Relaxed structures from a DFT study of gaseous Pt(C2Me2)(CO)2; name: (2-butyne)dicarbonylplatinum

They can include metastable forms and fragments. An ion may have rearranged or come apart. Learned potentials proposed many of the starting structures.

The neutral form of Pt(C2Me2)(CO)2 (6 C, 6 H, 2 O and 1 Pt atoms, singlet), relaxed in ωB97X-D3(BJ):
15
pbc="F F F"
Pt -0.268 1.35 0.035
C -1.549 -1.666 -0.524
C -0.501 -0.67 -0.18
C 0.723 -0.435 0.15
C 2.075 -0.97 0.454
H -2.39 -1.603 0.183
H -1.146 -2.691 -0.5
H -1.952 -1.472 -1.53
H 2.095 -2.068 0.375
H 2.385 -0.686 1.471
H 2.821 -0.556 -0.242
C -1.948 2.253 -0.317
O -2.948 2.754 -0.528
C 0.937 2.811 0.452
O 1.666 3.649 0.7

The cation of Pt(C2Me2)(CO)2 (6 C, 6 H, 2 O and 1 Pt atoms, charge +1, doublet), relaxed in ωB97X-D3(BJ):
15
pbc="F F F"
Pt -0.266 1.3 0.057
C -1.505 -1.668 -0.568
C -0.536 -0.633 -0.183
C 0.735 -0.388 0.181
C 2.04 -0.989 0.486
H -2.429 -1.559 0.021
H -1.097 -2.681 -0.45
H -1.791 -1.511 -1.623
H 1.977 -2.081 0.593
H 2.474 -0.538 1.392
H 2.731 -0.75 -0.343
C -2.033 2.269 -0.242
O -3.049 2.718 -0.413
C 0.993 2.857 0.44
O 1.757 3.652 0.653

The anion of Pt(C2Me2)(CO)2 (6 C, 6 H, 2 O and 1 Pt atoms, charge -1, doublet), relaxed in ωB97X-D3(BJ):
15
pbc="F F F"
Pt -0.281 1.405 0.036
C -1.534 -1.659 -0.538
C -0.502 -0.652 -0.186
C 0.715 -0.418 0.158
C 2.058 -0.967 0.472
H -2.391 -1.594 0.154
H -1.137 -2.69 -0.506
H -1.929 -1.469 -1.55
H 2.087 -2.068 0.384
H 2.357 -0.691 1.497
H 2.817 -0.542 -0.206
C -1.982 2.23 -0.28
O -3.033 2.694 -0.491
C 0.979 2.801 0.407
O 1.776 3.62 0.65

The neutral form of Pt(C2Me2)(CO) (5 C, 6 H, 1 O and 1 Pt atoms, singlet), relaxed in ωB97X-D3(BJ):
13
pbc="F F F"
Pt -1.074 0.084 -1.038
C 1.822 -1.177 -0.589
C 0.733 -0.371 -0.002
C 0.035 0.318 0.768
C -0.462 1.079 1.931
H 2.202 -0.702 -1.505
H 2.648 -1.273 0.132
H 1.459 -2.181 -0.851
H 0.286 1.061 2.739
H -0.66 2.124 1.652
H -1.4 0.643 2.305
C -2.393 0.17 -2.366
O -3.196 0.224 -3.176

The cation of Pt(C2Me2)(CO) (5 C, 6 H, 1 O and 1 Pt atoms, charge +1, doublet), relaxed in ωB97X-D3(BJ):
13
pbc="F F F"
Pt -1.046 0.096 -1.039
C 1.839 -1.183 -0.612
C 0.808 -0.379 0.07
C 0.107 0.293 0.837
C -0.498 1.056 1.946
H 2.205 -0.677 -1.517
H 2.684 -1.31 0.082
H 1.455 -2.178 -0.88
H 0.215 1.056 2.785
H -0.691 2.097 1.652
H -1.435 0.59 2.283
C -2.423 0.23 -2.408
O -3.219 0.31 -3.198

The anion of Pt(C2Me2)(CO) (5 C, 6 H, 1 O and 1 Pt atoms, charge -1, doublet), relaxed in ωB97X-D3(BJ):
13
pbc="F F F"
Pt -1.244 0.098 -1.209
C 1.814 -1.068 -0.438
C 0.517 -0.358 -0.25
C -0.218 0.338 0.556
C -0.32 0.955 1.909
H 2.366 -0.648 -1.295
H 2.462 -1.001 0.457
H 1.644 -2.134 -0.661
H 0.586 0.777 2.521
H -0.472 2.044 1.829
H -1.189 0.553 2.455
C -2.557 0.191 -2.521
O -3.39 0.254 -3.351
